Simulation summary

At the DFT (r2SCAN) level, monoclinic Pb2Cd2SSe3 (Cm, No. 8) shows a theoretical band gap of 0.8 eV.
According to DFT (LDA), CrRuIr2 (P4/mmm) (remark: doubtful: it includes the strain energy of another functional's geometry) has an energy of formation of -0.1 eV per atom.
At the hybrid DFT (HSE06) level, W4C3 (R-3m) shows an energy of formation of 0.2 eV per atom.
According to SCAN+rVV10, HSbTe2 (C2/m) has an onset of strong absorption (10 per μm) of 1.496 eV, a reflectance at 589 nm of 48.93 %, a refractive index at 589 nm of 4.737, an extinction coefficient at 589 nm of 2.047, a refractive index at 193 nm of 1.190 and an extinction coefficient at 193 nm of 1.332.
At the MACE-MPA-0 (machine-learned potential) level, orthorhombic ordered Sc0.2Al0.8N (Immm, No. 71) shows a lowest optical phonon at the zone centre (negative if imaginary) of 161.8 cm⁻¹.
According to DFT-PBEsol, tetragonal Sc2TiIn (P4/mmm, No. 123) (cell parameters taken from Sc2ZrIn) has an elastic constant C13 of 53.85 GPa, an elastic constant C33 of 72.97 GPa, an elastic constant C44 of 66.55 GPa, a Poisson's ratio (Hill average) of 0.254, a longitudinal speed of sound in a polycrystal of 4.768 km/s and a transverse speed of sound in a polycrystal of 2.739 km/s.
According to EAM (force field), TiPdAu6 (C2/m) (+2% uniaxial strain along [100]) has an energy relative to the unstrained cell of 1.269 meV/atom and a uniaxial stress, positive in tension of 1.203 GPa.
According to DFT (LDA), tetragonal MgSn2O3 (P4mm, No. 99) has a theoretical smallest direct gap of 1.580 eV.
Experimentally, unstrained Ta2N (phase not stated) has a band gap of 0 eV (metallic, no gap). At the hybrid DFT (HSE06) level, Ta2N (P-31m) (+2.4% uniaxial strain along [1-100], other dimensions held) shows a theoretical band gap of 0.0 eV.
According to EV93, trigonal Al6Se5S (P3m1, No. 156) (+1.5% biaxial strain parallel to (0001)) has a mean electron mass of 0.55 electron masses.
At the DFT-PBEsol level, Ba2MnP2O8 (C2/m) (+1.6% biaxial strain in the (001) plane) shows a mean electron mass of 1.88 electron masses.
According to EAM (force field), orthorhombic FeCoNi3 (Cmcm, No. 63) has a volume of 11 Å³ per atom.
According to PET-OMat-S (machine-learned potential), IrNiCu2 (C2/m) (+2% biaxial strain in the (100) plane, other dimensions held) has an energy relative to the unstrained cell of 14.03 meV/atom and a mean in-plane stress, positive in tension of 8.701 GPa.
According to DFT (LDA), triclinic C10H22MgN4O16P4 (P-1, No. 2) (pressurized to 8 GPa) has a theoretical band gap of 4.2 eV.
At the MACE-MPA-0 (machine-learned potential) level, monoclinic Mg3ZnGe8O20 (Pm, No. 6) shows a volume of 10 Å³ per atom.
At the DD-RSH-CAM level, Rb2CaMgAs2 (P-4m2) shows a theoretical band gap of 2.0 eV.
According to hybrid DFT (HSE06), tetragonal HgAl2Po4 (I-4, No. 82) has a volume of 36 Å³ per atom.
At the r2SCAN+D3(BJ) level, triclinic C22H15Br2O6P (P1, No. 1) (remark: doubtful) shows a hole mass (harmonic mean over directions) of 3.576 m_e.
According to rev-vdW-DF2, orthorhombic TaCoTe5 (Cmcm, No. 63) (remark: doubtful) has a density of states within about 0.4 eV of the Fermi level of 0.578 states/eV per atom.
According to hybrid DFT (HSE06), trigonal ordered Hf0.75Ti0.25P (P-3m1, No. 164) has a density of states within about 0.4 eV of the Fermi level of 0.236 states/eV per atom.
According to DFT (r2SCAN), tetragonal HfWN (P4/nmm, No. 129) has a bulk modulus of 284 GPa.
According to DFT (r2SCAN), tetragonal CuSiP2 (I-42d, No. 122) (uniaxial strain ∥ [100]: -3.6%) has a density of states within about 0.2 eV of the Fermi level of 0.500 states/eV per atom, an energy relative to the unstrained cell of 0.189 meV/atom and a uniaxial stress, positive in tension of -0.494 GPa.
According to DFT (r2SCAN), monoclinic PtFe4Ni3 (C2, No. 5) (uniaxial strain ∥ [100]: +4.5%) has a density of states within about 0.2 eV of the Fermi level of 0.777 states/eV per atom, a spin polarisation near the Fermi level of -66.70 % and a largest spin moment on one atom of 3.016 μB.
According to r2SCAN+rVV10, SnC6Si (Amm2) (+1% uniaxial strain along [010]) (remark: doubtful: the k-mesh, or the interpolation on it, may be too coarse) has a reflectance at 589 nm of 13.04 %, a refractive index at 589 nm of 1.563 and an extinction coefficient at 589 nm of 0.787.